{"formula": "ordered Rb0.5K0.5CdCl3", "sg": "No. 63", "xc": "r²SCAN+rVV10", "ΔHf [eV/atom]": -1.73}
{"formula": "CaFe6Ge6", "sg": "No. 191", "xc": "DFT-r2SCAN", "ΔHf [eV/atom]": -0.15}
{"formula": "Au8In2Si", "sg": "No. 8", "xc": "DFT-r2SCAN", "ΔHf [eV/atom]": -0.07}
{"formula": "La3CoSn", "sg": "P-1", "xc": "DFT-r2SCAN", "ΔHf [eV/atom]": -0.42}